DFT results

SrSnO3 (Cmcm), Al on Sn's site, in the growth that favours it most by r²SCAN with HSE06 band edges (remark: further charges may be stable) => formation energy with Fermi level in mid gap 1.71 eV